According to PBE, the lead titanium zirconium oxide Pb2TiZrO6 in P4/mmm has a directionally averaged hole effective mass (harmonic mean) of 0.458 m_0, a shear modulus (VRH average) of 83.36 GPa, a Hill Young's modulus EH of 213.8 GPa, a C11 of 276.4 GPa and a C12 of 117.7 GPa. Experimentally, PbZr0.5Ti0.5O3 (alloy) has a shear modulus of 30 GPa (ceramic, sample possibly porous).

According to SevenNet-0+D3(BJ) (machine-learned potential), the rubidium lithium bismuth oxide RbLiBi2O6 in R32 has a wavenumber of the lowest-lying optical phonon at the Brillouin zone centre (negative if imaginary) of -210.8 cm^-1.

At the LDA level, AgCu2Sn in Amm2 (+2% biaxial strain in the (100) plane, other dimensions held) shows a computed E_gap of 0.00 eV.

According to PET-OMat-S (machine-learned potential), C2SiTi in Cm (+1.6% biaxial strain in (001), no Poisson relaxation) has an E_strained − E_unstrained of 7.549 meV/atom and an average in-plane normal stress (+ tensile, − compressive) of 6.168 GPa.

According to r2SCAN, the Pd-Ni-Sn compound PdNi3Sn4 in Pm has a N(E) within ~0.2 eV of EF of 0.269 states/eV per atom.

At the PET-OMat-S (machine-learned potential) level, the Ru-Co-Ni compound RuCo5Ni in Cm (+2.4% strain applied along the [010] axis) shows an E_strained − E_unstrained of 4.664 meV/atom and a uniaxial stress (tension positive) of 5.269 GPa.

At the PBE+U level, the manganese iron niobium oxide Mn2FeNbO6 in R3 shows an enthalpy of formation of -2.30 eV per atom.

At the LDA level, the magnesium cadmium zinc oxide Mg4CdZnO6 in P2/m shows a computed minimum vertical band gap of 2.754 eV.